Simulation summary

DFT (PBE) predicts that ThPt4Ge12 (space group Im-3) has an E_f of -0.39 eV atom⁻¹.
r2SCAN+rVV10 gives PbCdSe2 (space group Pnma) an E_f of -0.64 eV atom⁻¹.
r2SCAN meta-GGA predicts that Co6H (space group P-31m) has an E_f of 0.04 eV atom⁻¹.
r2SCAN meta-GGA predicts that Ca3ZnAlAs4 (space group C2) has an E_f of -1.01 eV atom⁻¹.
r2SCAN meta-GGA gives AlSiCN (space group P3m1) an E_f of -0.93 eV atom⁻¹.
r2SCAN+U gives K3MgCo2F9 (space group P4/mmm) an E_f of -2.99 eV atom⁻¹.
optB86b-vdW gives CaBiO2Br (space group I4mm) an E_f of -2.06 eV atom⁻¹.
r2SCAN+U predicts that LiVF3 (space group Pmn21) has an E_f of -3.04 eV atom⁻¹.